{"formula": "Al2GaAs3", "sg": "P3m1", "case": "uniaxially strained by +1.6% along [1-100]", "xc": "MS2", "electron effective mass [electron masses]": 0.10}
{"formula": "SrBa2F6", "sg": "P-3m1", "xc": "optB88-vdW", "electron effective mass [electron masses]": 0.48}